Calculations on ordered Cs0.5Rb0.5LiS in #99 with SG4 (remark: without LO-TO splitting) yield a highest zone-center phonon frequency of 391 cm⁻¹.
Calculations on Ag2B in #194 with AM05 (remark: without LO-TO splitting) yield a highest zone-center phonon frequency of 459 cm⁻¹.
With PBEsol+D3, we obtain for CNH6F in R3m (remark: without LO-TO splitting) a highest zone-center phonon frequency of 3031 cm⁻¹.
With r2SCAN meta-GGA, we obtain for Au3Hg2In3Te8 in #81 (on the lattice of Ag3Hg2In3Te8) (remark: without LO-TO splitting) a highest zone-center phonon frequency of 161 cm⁻¹.
Calculations on In3Ga3S3Te2Se in #157 with rVV10 (remark: without LO-TO splitting) yield a highest zone-center phonon frequency of 254 cm⁻¹.
With DFT (PBEsol), we obtain for RhNiCuAl3 in #99 (remark: without LO-TO splitting) a highest zone-center phonon frequency of 379 cm⁻¹.
Calculations on Hf2TiCoV4Ge4 in #38 (at 15 GPa) with DFT (PBEsol) (remark: without LO-TO splitting) yield a highest zone-center phonon frequency of 384 cm⁻¹.
With HSE06 hybrid DFT, we obtain for YZnPO in R-3m (remark: without LO-TO splitting) a highest zone-center phonon frequency of 477 cm⁻¹.